gaseous Br2, 10 Pa diluted in 100 Pa N2; unimolecular rate theory on ωB97M(2)//PBE0-D3(BJ) (remark: the same calculation in ωB97M-V missed its lab check on main-group rates); log10 of an upper bound on the total one-step unimolecular decomposition rate in s⁻¹ at 100 °C: -18.3; log10 of an upper bound on the total one-step unimolecular decomposition rate in s⁻¹ at 200 °C: -13.0; log10 of an upper bound on the total one-step unimolecular decomposition rate in s⁻¹ at 300 °C: -9.6; log10 of an upper bound on the total one-step unimolecular decomposition rate in s⁻¹ at 400 °C: -7.2